Calculated properties

formula	symmetry	case	functional	result
Pd2In3	P-3m1	-	MS-PBEl	density of states within about 0.4 eV of the Fermi energy 0.268 states/eV per atom
MgScPd4Ga2	R-3m	-	r²SCAN	lattice constant a 4.447 Å; c-axis length 21.61 Å; ρ 8.539 g cm⁻³; mean nearest-neighbor separation 2.686 Å; smallest interatomic separation 2.683 Å
Mg2ZrFeRh4	P4/mmm	In substituting for Mg (site 2 of 2), 1 in 8	PBEsol+DMFT	largest screened d-shell local moment in the paramagnetic phase 3.010 Bohr magnetons; maximum short-time (τ = 0) d-shell moment 3.130 Bohr magnetons
trigonal Pd6Sn2P (palladium tin phosphide)	#157	-	rev-vdW-DF2	density of states within about 0.4 eV of the Fermi energy 0.284 states/eV per atom